Computed values

According to r2SCAN + T-matrix and Boltzmann transport, an Y_C center in 4H-silicon carbide (P6₃mc) (4H polytype, quasi-cubic (k) C site, charge +2, 1 unpaired electron, Y relaxed off the site, no free-carrier scattering, 1e20 defects/cm³) (remark: this method missed its lab check on dopants that give free carriers; leaves out scattering by the defect's spin or reorientation) has an average phonon-defect scattering rate at 2 THz due to the mass difference only of 0.64 ns⁻¹, an average phonon-defect scattering rate at 3 THz due to the mass difference only of 4.4 ns⁻¹, an average phonon-defect scattering rate at 4 THz due to the mass difference only of 24 ns⁻¹, an average phonon-defect scattering rate at 6 THz due to the mass difference only of 340 ns⁻¹, an average phonon-defect scattering rate at 8 THz due to the mass difference only of 100 ns⁻¹ and an average phonon-defect scattering rate at 12 THz due to the mass difference only of 70 ns⁻¹.